First-principles data

An O atom (bonded to 2 Ga and 1 Zn; 3.31 Å from the defect) at interstitial H (charge -1; as H on metal; nearest metals Zn at 1.6 Å, Zn at 1.8 Å, In at 2.7 Å, Zn at 3.2 Å and Zn at 3.6 Å) in a-InGaZnO4 (cooling rate 270 K/ps) was studied in r²SCAN (remark: not checked against measurements; a learned potential made the glass; the structure isn't a minimum in HSE06; usually not the lowest form at this charge; without the cell's charged background, about 0.2 eV higher per unit of positive charge; with the core hole its sign may differ), where its initial-state contribution to the O 1s binding energy shift from the average over O atoms in the defect-free film equals -0.56 eV and its initial-state ΔBE(O 1s) vs. the same atom without the defect equals -0.17 eV.